We ran PET-OMat-S (machine-learned potential) on double perovskite Sr$_2$AlNbO$_6$ ((001)-plane biaxial strain: -3%) and found that its energy relative to the unstrained structure is 23.52 meV/atom and its average in-plane stress (σ$_{xx}$ + σ$_{yy}$)/2 (tensile > 0) is -10.84 GPa.